{"formula": "TiZrPb₂O₆", "sg": "R3m", "case": "Pd atom occupying a Zr lattice site (Pd_{Zr})", "xc": "DFT-r2SCAN", "remark": "the spin is unsure; this charge state isn't settled", "local moment on the Pd atom (charge -2, in its PAW sphere) [μB]": 1.32}
{"formula": "rhombohedral TiBaO₃", "case": "Pd atom occupying a Ti lattice site (Pd_{Ti})", "xc": "DFT-r2SCAN", "remark": "the spin is unsure", "local moment on the Pd atom (charge -2, in its PAW sphere) [μB]": 1.32}